{"formula": "three-pulse thermal ALD process for RuAl with RuO₄ first, Al(CH₃)₃ second and H₂ third on Al-terminated RuAl(100)", "case": "doses: 10 Pa for 2 s then 100 Pa for 10 s then 100 Pa for 10 s, with 5 s purges", "xc": "a mean-field microkinetic model on RPBE//rev-vdW-DF2 (worse than guessing on published processes)", "remark": "this model missed its lab check; saturation is unsure, as dense layers rebuild the surface; no growth of RuAl, with solid Al2O3 favoured; that may be false, as this functional puts deposition too far uphill; not yet steady", "net Al growth per cycle (300 °C) [atoms/nm²]": -0.028, "net Ru growth per cycle (300 °C) [atoms/nm²]": 0.00}